First-principles data

Calculations on an O atom (bonded to 4 In; 3.72 Å from the defect) at interstitial H (charge +1; as a hydroxyl; nearest metals Zn at 2.4 Å, Zn at 2.5 Å, Ga at 2.6 Å, In at 2.8 Å and Zn at 2.8 Å) in a-InGaZnO$_{4}$ (cooling rate 270 K/ps) with LAK on r²SCAN geometries (remark: such values missed their lab check; a learned potential made the glass; includes a lasting rearrangement of the glass) yield a C_Q (e²qQ/h) of ¹⁷O of 2.02 MHz.